First-principles data

compound; symmetry; case; theory; remark; result
Al2Mn3Zr; P4/mmm, #123; -; DFT-PBEsol; "doubtful: it relaxed to a cell whose proportions differ from the given one's by over 8%; without LO-TO splitting"; highest Γ-point phonon frequency 310 cm^-1
HgS3TeZn3; R3m, #160; +1.6% axial strain in the [1-100] direction; PET-MAD-S 1.6+D3(BJ) (machine-learned potential); -; cell volume per atom 22.7 Å³/atom
Ag2CdGeS4; I-42m; -; PET-OMat-S (machine-learned potential); without LO-TO splitting; highest Γ-point phonon frequency 345 cm^-1
GeMo4Sn3; P-6m2, #187; -; DFT-r2SCAN; -; "theoretical density 9.324 g/cm3; mean nearest-neighbour distance 2.695 Å; lattice constant a 6.452 Å; unit cell dimension c 4.014 Å; average Mo-site bond length (4 nearest neighbors) 2.723 Å"
AlSr4Zn; P4/mmm, #123; -; DFT-HSE06; -; calculated band gap 0.00 eV
BrCa2H2I; P4mm, #99; -; DFT-PBEsol; -; ε_s 8.4
Cs2Li2Cd2Se3S; C2; -; DFT-r2SCAN; -; hole effective mass (harmonic mean over directions) 0.774 m₀
Li3NbO4; I-42m; -; DFT-r2SCAN; -; enthalpy of formation -2.58 eV per atom
BaMgBiF; P4/nmm; +2% biaxial strain in the (001) plane; DFT-r2SCAN; -; "lowest zone-centre optic mode frequency (negative when imaginary) 54.68 cm^-1; one-third of the trace of the high-frequency dielectric tensor 7.263; directionally averaged long-wavelength refractive index 2.695"
BBaBrO3Pb; P3, #143; -; DFT-r2SCAN; doubtful: the cell and its end members may not have kept one structure; enthalpy of mixing ΔH_mix from the P321 end members Pb2BO3Br and Ba2BO3Br -44.66 meV per atom
Ti3Nb3Al2C4; P-3m1; -; DFT-PBEsol; -; "DOS within ~0.4 eV of E_F 0.311 states/eV per atom; G_Hill 141.8 GPa; polycrystalline Young's modulus (Hill) 340.0 GPa; elastic tensor component C11 390.9 GPa; elastic tensor component C12 90.87 GPa; elastic tensor component C13 100.7 GPa"
C4Si2TiV; Pm, #6; -; DFT-HSE06; -; calculated band gap 0.00 eV